Computed values

SevenNet-l3i5 (machine-learned potential) run on Na₃PaF₈ (#139), neutral point defect Heᵢ, 24-atom cell, chemical potentials of the pure elements finished: formation energy = 0.27 eV
MACE-MPA-0 (machine-learned potential) run on Ge₃Si₅C₅Sn₃ (#6) finished: formation energy = 0.35 eV/atom
GGA-PBE run on orthorhombic LaLuO₃, (001) facet, 11.6 Å thick layer (remark: doubtful: it includes the strain energy of another functional's geometry) finished: surface energy = 1.10 J/m2
r2SCAN+D3(BJ) run on InSb, (110)-oriented slab, about 9 Å thick, with arsenic in place of the outermost antimony finished: calculated smallest direct gap = 0.788 eV